First-principles data

B₄Co₂W [No. 71] was studied in BEEF-vdW, where its formation energy equals -0.34 eV per atom. Within r2SCAN+D3(BJ), BiInSb₂Te₆ [No. 160] is found to have a formation energy of -0.23 eV per atom. LaRbS₂ [No. 160] was studied in rSCAN, where its formation energy equals -2.14 eV per atom. Within RPA@r2SCAN, O₈PSr₃V [No. 160] is found to have a formation energy of -3.09 eV per atom. Au₄La [No. 139] was studied in r2SCAN, where its formation energy equals -0.63 eV per atom. Fe₇Mn [No. 225] was studied in PBEsol (remark: doubtful), where its formation energy equals 0.00 eV per atom. Within PET-OMat-S (machine-learned potential), K₂LiNaSeTe [No. 24] is found to have a formation energy of -1.08 eV per atom. H₆Li₂O₆Pt [No. 147] was studied in r2SCAN (remark: doubtful: it includes the strain energy of another functional's geometry), where its formation energy equals -1.25 eV per atom. Cu₂MgSSe₃Sn [No. 8] was studied in BEEF-vdW, where its formation energy equals -0.56 eV per atom. Within r2SCAN, TiCoPtCu [F-43m] is found to have a formation energy of -0.40 eV per atom. Within r2SCAN+D3(BJ), AsK₄Na₂P [No. 187] (remark: doubtful: it includes the strain energy of another functional's geometry) is found to have a formation energy of -0.48 eV per atom. O₈Rb₂Se₂Sr [No. 166] was studied in MACE-MPA-0 (machine-learned potential), where its formation energy equals -1.68 eV per atom. Within HSE06, CNPt₂Zr₄ [No. 164] is found to have a formation energy of -1.11 eV per atom. Within HSE06, Zn4Hg2Se4TeS [Cm] is found to have a formation energy of -0.61 eV per atom. Within r2SCAN, RuCu [I41/amd] is found to have a formation energy of 0.24 eV per atom. BaP [No. 187] was studied in PBEsol, where its formation energy equals -0.98 eV per atom.